Simulation summary

r²SCAN on HSE06 geometries run on m-HfO2, Sc_{Hf}–Nb_{Hf} complex, charge -1, spin 1/2, about C1 symmetry, nucleus: O with 1 Nb at 1.96 Å, 1 Hf at 2.10 Å and 1 Sc at 2.10 Å, 1.96 Å from the atom with the most spin finished: ¹⁷O quadrupolar coupling constant CQ = 1.71 MHz, spin-up minus spin-down electron count in the atom's Voronoi cell = 0.026 electrons
r²SCAN on HSE06 geometries run on monoclinic ZrO2 (P21/c, #14), O_{i}–Ti_{Zr} complex, charge +1, spin 1/2, about C1 symmetry, nucleus: O with 1 O at 1.35 Å, 1 Ti at 2.11 Å and 2 Zr at 2.37 to 2.42 Å, 1.35 Å from the atom with the most spin finished: ¹⁷O quadrupolar coupling constant CQ = -14.7 MHz, spin-up minus spin-down electron count in the atom's Voronoi cell = 0.234 electrons